| Crystal | Space group | Theory | Result |
|---|---|---|---|
| Sc3Te2S2 | C2/m, No. 12 | DFT (r2SCAN) | rms displacement along one axis at 0 K (Sc) 0.049 Å; rms displacement along one axis at 0 K (Te) 0.038 Å; rms displacement along one axis at 0 K (S) 0.050 Å |
| sodium tantalum oxide (Na5TaO5) | C2/c, No. 15 | DFT (r2SCAN) | rms displacement along one axis at 0 K (Na) 0.063 Å; rms displacement along one axis at 0 K (Ta) 0.029 Å; rms displacement along one axis at 0 K (O) 0.060 Å |
| rhombohedral LaCuO3 | - | DFT (r2SCAN) | rms displacement along one axis at 0 K (La) 0.034 Å; rms displacement along one axis at 0 K (Cu) 0.034 Å; rms displacement along one axis at 0 K (O) 0.060 Å |
| cadmium beryllium sulfide (Cd3BeS4) | P-43m, No. 215 | DFT (r2SCAN) | rms displacement along one axis at 0 K (Cd) 0.045 Å; rms displacement along one axis at 0 K (Be) 0.072 Å; rms displacement along one axis at 0 K (S) 0.051 Å |
| Zn3As2O6 | P21/c | DFT (r2SCAN) | rms displacement along one axis at 0 K (Zn) 0.046 Å; rms displacement along one axis at 0 K (As) 0.041 Å; rms displacement along one axis at 0 K (O) 0.063 Å |
| Pr2Mn2O3Se2 | I4/mmm | DFT (r2SCAN) | rms displacement along one axis at 0 K (Pr) 0.034 Å; rms displacement along one axis at 0 K (Mn) 0.054 Å; rms displacement along one axis at 0 K (O) 0.060 Å; rms displacement along one axis at 0 K (Se) 0.044 Å |
| Ba2Ni(OH)6 | P21/c, No. 14 | r²SCAN+U | rms displacement along one axis at 0 K (Ba) 0.040 Å; rms displacement along one axis at 0 K (Ni) 0.045 Å; rms displacement along one axis at 0 K (O) 0.068 Å; rms displacement along one axis at 0 K (H) 0.143 Å |
| barium lead oxide (Ba2PbO3) | P-1, No. 2 | DFT (r2SCAN) | rms displacement along one axis at 0 K (Ba) 0.039 Å; rms displacement along one axis at 0 K (Pb) 0.035 Å; rms displacement along one axis at 0 K (O) 0.069 Å |
| lanthanum manganese tin sulfide (La6MnSn2S14) | P3, No. 143 | DFT (r2SCAN) | rms displacement along one axis at 0 K (La) 0.038 Å; rms displacement along one axis at 0 K (Mn) 0.052 Å; rms displacement along one axis at 0 K (Sn) 0.038 Å; rms displacement along one axis at 0 K (S) 0.054 Å |
| K3Lu(PO4)2 | P21/m, No. 11 | DFT (r2SCAN) | rms displacement along one axis at 0 K (K) 0.060 Å; rms displacement along one axis at 0 K (Lu) 0.031 Å; rms displacement along one axis at 0 K (P) 0.041 Å; rms displacement along one axis at 0 K (O) 0.063 Å |
| gold aluminum sulfide (AuAl5S8) | F-43m, No. 216 | DFT (r2SCAN) | rms displacement along one axis at 0 K (Au) 0.042 Å; rms displacement along one axis at 0 K (Al) 0.053 Å; rms displacement along one axis at 0 K (S) 0.048 Å |
| ZrPtAl intermetallic | P-62m, No. 189 | DFT (r2SCAN) | rms displacement along one axis at 0 K (Zr) 0.037 Å; rms displacement along one axis at 0 K (Pt) 0.031 Å; rms displacement along one axis at 0 K (Al) 0.049 Å |
| iron indium aluminum oxide (FeIn2AlO6) | R3, No. 146 | r²SCAN+U | rms displacement along one axis at 0 K (Fe) 0.038 Å; rms displacement along one axis at 0 K (In) 0.032 Å; rms displacement along one axis at 0 K (Al) 0.043 Å; rms displacement along one axis at 0 K (O) 0.052 Å |
| Ru | P63/mmc, No. 194 | DFT (r2SCAN) | rms displacement along one axis at 0 K (Ru) 0.032 Å |
| Cu2CdSiTe2Se2 | Fmm2, No. 42 | r²SCAN+rVV10 | rms displacement along one axis at 0 K (Cu) 0.054 Å; rms displacement along one axis at 0 K (Cd) 0.047 Å; rms displacement along one axis at 0 K (Si) 0.050 Å; rms displacement along one axis at 0 K (Te) 0.039 Å; rms displacement along one axis at 0 K (Se) 0.044 Å |
| Ca3MnN3 | Cmcm | DFT (r2SCAN) | rms displacement along one axis at 0 K (Ca) 0.047 Å; rms displacement along one axis at 0 K (Mn) 0.038 Å; rms displacement along one axis at 0 K (N) 0.059 Å |
| NiGeO3 | R-3, No. 148 | r²SCAN+U | rms displacement along one axis at 0 K (Ni) 0.038 Å; rms displacement along one axis at 0 K (Ge) 0.032 Å; rms displacement along one axis at 0 K (O) 0.049 Å |
| Sr3AgPtO6 | R-3c | DFT (r2SCAN) | rms displacement along one axis at 0 K (Ag) 0.050 Å; rms displacement along one axis at 0 K (Sr) 0.039 Å; rms displacement along one axis at 0 K (Pt) 0.026 Å; rms displacement along one axis at 0 K (O) 0.059 Å |
| RhO(OH) | Pmn21, No. 31 | DFT (r2SCAN) | rms displacement along one axis at 0 K (Rh) 0.028 Å; rms displacement along one axis at 0 K (O) 0.048 Å; rms displacement along one axis at 0 K (H) 0.112 Å |
| sodium bismuth oxide (Na3BiO4) | P2/c, No. 13 | DFT (r2SCAN) | rms displacement along one axis at 0 K (Na) 0.065 Å; rms displacement along one axis at 0 K (Bi) 0.028 Å; rms displacement along one axis at 0 K (O) 0.057 Å |
| MgIr2O6 | P42/mnm | DFT (r2SCAN) | rms displacement along one axis at 0 K (Mg) 0.047 Å; rms displacement along one axis at 0 K (Ir) 0.024 Å; rms displacement along one axis at 0 K (O) 0.050 Å |
| Zr2N2S | P63/mmc | DFT (r2SCAN) | rms displacement along one axis at 0 K (Zr) 0.032 Å; rms displacement along one axis at 0 K (N) 0.051 Å; rms displacement along one axis at 0 K (S) 0.047 Å |
| lithium copper oxide (LiCuO) | I4/mmm, No. 139 | DFT (r2SCAN) | rms displacement along one axis at 0 K (Li) 0.082 Å; rms displacement along one axis at 0 K (Cu) 0.047 Å; rms displacement along one axis at 0 K (O) 0.055 Å |
| manganese zirconium fluoride (MnZrF6) | R-3, No. 148 | r²SCAN+U | rms displacement along one axis at 0 K (Mn) 0.045 Å; rms displacement along one axis at 0 K (Zr) 0.038 Å; rms displacement along one axis at 0 K (F) 0.075 Å |